DFT results

## LiNa2BrI2 [Cmcm]
AM05 results
remark: doubtful
hole mass (harmonic mean over directions): 0.875 m_e

## BiAlNaH [P63mc]
r2SCAN results
volume: 23.6 Å³ per atom

## HgSe [P3221], -0.75% [1-100] uniaxial strain
r2SCAN results
lowest optical phonon at the zone centre (negative if imaginary): 29.75 cm⁻¹

## GaScLi2Te4 [I-4]
PBEsol results
volume: 31.1 Å³ per atom